At the binary-encounter-Bethe (BEB) theory on Hartree-Fock orbitals with an ωB97M-V threshold level, gaseous SiHFBrI (name: bromofluoroiodosilane) (remark: not checked against measurements) shows an electron-impact TICS at 12 eV of 0.576 Å², an electron-impact TICS at 15 eV of 2.43 Å², an electron-impact TICS at 20 eV of 5.39 Å², an electron-impact TICS at 30 eV of 9.22 Å², an electron-impact TICS at 50 eV of 11.9 Å² and an electron-impact TICS at 70 eV of 12.2 Å².

According to ωB97M-V//ωB97X-D3(BJ), the gas-phase dissociation allyl⁻ → CH2CHCH⁻ + H (parent molecule: allyl radical) (remark: not checked against measurements) has a dissociation energy D_0 of 4.28 eV.